Relaxed structures from a DFT study of Zr(NMe2)4 adsorbed on a free monolayer of WS2

They can include metastable forms and reference structures, such as a clean host or a free molecule. Learned potentials proposed many of the starting structures, and made any amorphous part.

A slab (C8H24N4S32W16Zr), relaxed in r2SCAN+rVV10 with the first atom held:
85
Lattice="12.6823 0 0 -6.3411 10.9832 0 0 0 27" pbc="T T F"
S 1.585 0.915 5
S 4.756 0.913 5.002
S 7.924 0.913 5.001
S 11.098 0.914 4.998
S 0.001 3.66 5.003
S 3.169 3.659 4.998
S 6.342 3.658 5
S 9.512 3.662 5
S -1.584 6.404 5.001
S 1.585 6.405 5.003
S 4.755 6.408 5.001
S 7.924 6.405 5
S -3.171 9.153 4.998
S 0 9.151 5.003
S 3.17 9.151 5.003
S 6.339 9.152 5.001
W 0.001 1.828 6.564
W 3.17 1.828 6.563
W 6.341 1.829 6.565
W 9.512 1.829 6.559
W -1.585 4.574 6.565
W 1.587 4.574 6.566
W 4.756 4.574 6.558
W 7.926 4.575 6.563
W -3.172 7.32 6.559
W 0 7.321 6.565
W 3.17 7.32 6.565
W 6.341 7.321 6.564
W -4.757 10.069 6.562
W -1.587 10.066 6.565
W 1.585 10.066 6.565
W 4.755 10.068 6.565
S 1.586 0.914 8.131
S 4.753 0.914 8.129
S 7.929 0.915 8.127
S 11.098 0.917 8.12
S 0.001 3.657 8.129
S 3.175 3.656 8.12
S 6.339 3.661 8.126
S 9.511 3.658 8.125
S -1.588 6.407 8.127
S 1.585 6.406 8.128
S 4.755 6.403 8.126
S 7.927 6.406 8.125
S -3.176 9.15 8.117
S 0 9.152 8.127
S 3.171 9.151 8.128
S 6.342 9.154 8.128
H 2.616 4.802 10.598
H -1.944 9.069 10.587
H 4.053 10.836 10.629
H 10.852 2.266 10.653
H 4.471 3.107 10.749
H -4.35 8.33 10.674
H 0.959 4.275 10.882
H 5.357 9.697 10.953
H -1.566 10.754 10.951
N 12.23 0.739 11.173
N 2.415 2.786 11.184
C 1.986 4.162 11.235
C -2.172 9.903 11.268
N -3.579 10.224 11.257
C 4.928 10.648 11.271
C -1.098 2.01 11.435
Zr 1.592 0.912 11.536
C 3.82 2.679 11.528
H -0.37 2.83 11.453
C -4.383 9.044 11.511
H 4.122 1.629 11.645
H 7.244 9.311 11.663
H 2.05 4.573 12.256
H -1.837 9.594 12.271
H 4.549 10.53 12.299
H 11.053 2.017 12.399
H -4.055 8.512 12.416
H 4.051 3.184 12.479
N 1.669 0.918 13.602
H 0.626 2.748 13.629
H -3.585 10.147 13.967
C 1.056 2.015 14.319
C -4.077 10.953 14.512
H 1.786 2.549 14.947
H 0.245 1.674 14.981
H 3.02 0.448 15.156
H -4.825 10.501 15.183

A slab (C8H24N4S32W16Zr), relaxed in r2SCAN+rVV10 with the first atom held:
85
Lattice="12.6823 0 0 -6.3411 10.9832 0 0 0 27" pbc="T T F"
S 1.585 0.915 5
S 4.755 0.914 5.002
S 7.924 0.913 5.005
S 11.097 0.915 5.002
S -0.001 3.66 5
S 3.169 3.66 5
S 6.34 3.659 5.001
S 9.513 3.66 5.001
S -1.585 6.406 5.001
S 1.585 6.407 5
S 4.754 6.405 5
S 7.926 6.406 4.998
S -3.171 9.154 5.001
S 0.001 9.153 5.005
S 3.169 9.154 5.004
S 6.34 9.153 5.001
W 0.002 1.831 6.564
W 3.168 1.831 6.564
W 6.339 1.83 6.566
W 9.511 1.831 6.564
W -1.584 4.575 6.563
W 1.584 4.573 6.562
W 4.754 4.574 6.562
W 7.927 4.576 6.561
W -3.172 7.323 6.561
W 0 7.321 6.565
W 3.171 7.322 6.562
W 6.341 7.32 6.56
W -4.756 10.069 6.563
W -1.586 10.067 6.565
W 1.585 10.067 6.569
W 4.756 10.068 6.565
S 1.587 0.919 8.13
S 4.749 0.914 8.125
S 7.925 0.916 8.131
S 11.098 0.92 8.123
S 0.002 3.658 8.13
S 3.165 3.66 8.129
S 6.343 3.664 8.122
S 9.512 3.662 8.127
S -1.59 6.407 8.123
S 1.589 6.403 8.12
S 4.756 6.404 8.126
S 7.925 6.406 8.124
S 6.342 9.147 8.121
S -3.173 9.153 8.128
S -0.002 9.151 8.131
S 3.172 9.151 8.13
H 0.254 6.437 10.545
H 5.449 10.705 10.533
H 5.441 2.103 10.581
H 4.672 3.677 10.776
H 2.789 6.15 10.831
H -5.493 10.581 10.784
H 10.683 1.984 10.928
H -0.767 5.045 10.911
H 4.089 0.041 10.997
C 12.613 0.027 11.194
C 4.752 2.68 11.216
N 0.029 1.462 11.294
N 3.459 2.044 11.306
C 0.093 5.619 11.261
N 1.26 4.777 11.382
C 11.454 2.054 11.71
Zr 1.563 2.776 11.735
C 2.451 5.546 11.687
C 3.593 0.67 11.752
H 2.611 0.216 11.937
H -1.102 3.121 11.938
H 3.285 4.887 11.965
H 5.234 2.775 12.203
H -0.17 6.084 12.224
H 6.078 10.542 12.174
H 2.291 6.231 12.533
H 11.058 1.579 12.621
H 4.17 0.59 12.686
H 1.261 0.651 13.829
N 1.452 2.748 13.801
H 1.563 4.81 14.172
C 1.321 1.498 14.518
C 1.494 3.866 14.714
H 0.41 1.48 15.137
H 2.172 1.317 15.193
H 0.591 3.908 15.344
H 2.356 3.807 15.399

A slab (C8H24N4S32W16Zr), relaxed in r2SCAN+rVV10 with the first atom held:
85
Lattice="12.6823 0 0 -6.3411 10.9832 0 0 0 27" pbc="T T F"
S 1.585 0.915 5
S 4.756 0.916 5
S 7.926 0.917 4.994
S 11.099 0.917 4.993
S 0 3.664 4.998
S 3.172 3.662 4.998
S 6.343 3.662 5
S 9.512 3.666 4.999
S -1.586 6.41 5.002
S 1.585 6.41 4.999
S 4.757 6.408 5
S 7.928 6.409 5.003
S -3.171 9.154 5.003
S -0.002 9.154 5
S 3.171 9.153 4.995
S 6.344 9.153 5
W -0.001 1.832 6.56
W 3.171 1.832 6.561
W 6.343 1.831 6.561
W 9.514 1.831 6.556
W -1.585 4.578 6.562
W 1.587 4.578 6.559
W 4.757 4.577 6.561
W 7.928 4.577 6.564
W -3.17 7.324 6.566
W 0.001 7.325 6.563
W 3.172 7.325 6.561
W 6.342 7.323 6.563
W -4.756 10.069 6.565
W -1.585 10.07 6.564
W 1.587 10.071 6.557
W 4.755 10.069 6.557
S 1.584 0.918 8.125
S 4.755 0.918 8.123
S 7.935 0.916 8.119
S 11.093 0.913 8.119
S 0.002 3.664 8.121
S 3.171 3.663 8.124
S 6.342 3.661 8.124
S 9.513 3.658 8.126
S -1.583 6.408 8.127
S 1.586 6.408 8.123
S 4.757 6.406 8.123
S 7.926 6.407 8.128
S -3.171 9.156 8.128
S 0.004 9.157 8.126
S 3.17 9.16 8.121
S 6.337 9.155 8.126
H -0.086 1.847 10.412
H 3.107 7.338 10.423
H 6.441 1.825 10.46
H 6.547 0.1 10.819
H 11.066 2.574 10.918
H 4.562 8.174 10.976
H -5.951 10.441 11.109
C 6.696 1.096 11.245
C -0.801 1.924 11.245
H 0.868 8.214 11.152
C 3.565 7.848 11.284
H 8.194 3.36 11.408
N 11.382 0.63 11.632
N 8.051 1.266 11.704
N 2.769 8.967 11.72
C 1.411 8.577 12.039
C 6.107 10.696 11.979
H 5.963 1.236 12.056
H -0.269 2.424 12.072
H 3.68 7.093 12.078
C 8.278 2.606 12.207
Zr 3.201 10.914 12.213
H 0.841 9.427 12.439
H 5.699 9.755 12.372
H 9.285 2.703 12.632
H 0.426 0.125 12.757
H 1.379 7.78 12.798
H 7.564 2.879 13
H 10.974 1.659 14.271
N 3.377 10.959 14.277
H 2.183 9.275 14.667
C 10.468 0.995 14.977
C 2.741 10.047 15.201
H 11.241 0.557 15.628
H 9.823 1.617 15.618
H 3.478 9.537 15.841
H 2.038 10.565 15.872

The free adsorbate (C8H24N4Zr), relaxed in r2SCAN+rVV10:
37
C8H24N4Zr
Zr 0.022 0.023 -0.048
C 2.187 1.937 -1.495
N 1 1.702 -0.71
C 0.328 2.927 -0.332
H 1.96 2.474 -2.428
H 2.926 2.541 -0.947
H 2.658 0.989 -1.762
H 0.959 3.572 0.299
H -0.585 2.709 0.241
H 0.02 3.519 -1.207
C 0.405 -2.731 -1.681
N 0.883 -1.667 -0.834
C 2.232 -1.899 -0.359
H 0.404 -3.701 -1.159
H -0.615 -2.522 -2.008
H 1.032 -2.85 -2.578
H 2.557 -1.086 0.305
H 2.957 -1.952 -1.184
H 2.314 -2.835 0.215
C 0.452 0.918 2.966
N 0.1 -0.11 2.014
C -0.164 -1.376 2.662
H 0.661 1.862 2.457
H 1.349 0.649 3.546
H -0.357 1.1 3.69
H -0.387 -2.152 1.923
H 0.7 -1.724 3.251
H -1.022 -1.316 3.35
C -2.394 0.778 -1.831
N -1.942 0.042 -0.67
C -3.042 -0.565 0.045
H -1.55 1.246 -2.345
H -2.903 0.123 -2.554
H -3.106 1.575 -1.561
H -3.589 -1.282 -0.585
H -2.681 -1.104 0.925
H -3.77 0.184 0.393
